First-principles data

stannite Cu2CdSnSe4 (I-42m) by r²SCAN => lattice constant a 5.854 Å, lattice constant c 11.480 Å [expt.: a = 5.832 Å (tetragonal)]
D019 Mg$_{0.75}$Cd$_{0.25}$ by r2SCAN0 => lattice constant a 6.311 Å, lattice constant c 4.966 Å [expt.: a = 6.31 Å (hP8)]
chalcopyrite cadmium silicon diarsenide (I$\bar{4}$2d, tetragonal) by vdW-DF-cx => lattice constant a 5.897 Å, lattice constant c 10.942 Å [expt.: a = 5.884, c = 10.882 Å (chalcopyrite, 298 K)]
B2 rhodium aluminide by HSE06 => lattice constant a 2.968 Å [expt.: a = 2.986 Å (CsCl type)]